r²SCAN run on CsCl-type LaCd [Pm-3m] finished: total magnetic moment per atom = 0.2 μB per atom
r2SCAN+rVV10 run on CuCd2InSe4 [Cm] finished: total magnetic moment per atom = 0.0 μB per atom
r²SCAN run on W2CaSrO8 [I-4] finished: total magnetic moment per atom = 0.0 μB per atom
r²SCAN run on Ni2SmGe2 [I4/mmm] (remark: 4f moments left out) finished: total magnetic moment per atom = 0.0 μB per atom
r²SCAN run on AgZn7 [Fm-3m] finished: total magnetic moment per atom = 0.0 μB per atom
r²SCAN run on Sc2ZrN3 [Immm] finished: total magnetic moment per atom = 0.0 μB per atom
r²SCAN run on Mg3Si4O12 [Cc] finished: total magnetic moment per atom = 0.0 μB per atom
r2SCAN+rVV10 run on Sr4SiP4 [P-43n] finished: total magnetic moment per atom = 0.0 μB per atom
r²SCAN run on Ta2CaN4 [Cmcm] finished: total magnetic moment per atom = 0.0 μB per atom
r2SCAN+rVV10 run on In4CdAs4Se [R3m] finished: total magnetic moment per atom = 0.0 μB per atom
r²SCAN run on Sn4Zr3Sb2 [C2] finished: total magnetic moment per atom = 0.0 μB per atom
r²SCAN run on Y2NiZnSi2 [Pmm2] finished: total magnetic moment per atom = 0.0 μB per atom
HSE06 run on CuNaO [I4/mmm] finished: total magnetic moment per atom = 0.0 μB per atom
r2SCAN+rVV10 run on Mg3ZnSe4 [Pmn21] finished: total magnetic moment per atom = 0.0 μB per atom
rev-vdW-DF2 run on Sb4O5Cl2 [P21/c] finished: total magnetic moment per atom = 0.0 μB per atom
r²SCAN run on half-Heusler NiScSb finished: total magnetic moment per atom = 0.0 μB per atom
r2SCAN+rVV10 run on SnPdZr [F-43m] finished: total magnetic moment per atom = 0.0 μB per atom
r²SCAN run on In3GeO6 [R-3] finished: total magnetic moment per atom = 0.0 μB per atom
r2SCAN+rVV10 run on Mg2RuGe [P63/mmc] finished: total magnetic moment per atom = 0.0 μB per atom
r2SCAN+rVV10 run on Ba2Sb [I4/mmm] (remark: the magnetic order is undecided) finished: total magnetic moment per atom = 0.0 μB per atom
r²SCAN run on AlZr2Si [Amm2] finished: total magnetic moment per atom = 0.0 μB per atom
r²SCAN run on FeTi5Sb2 [I4/mcm] (remark: the magnetic order is undecided) finished: total magnetic moment per atom = 0.3 μB per atom
r²SCAN run on Ni5Li2Si [P4/mmm] (remark: the magnetic order is undecided) finished: total magnetic moment per atom = 0.0 μB per atom
r2SCAN+U run on Ni3O2(BO3) [Pbam] finished: total magnetic moment per atom = 0.3 μB per atom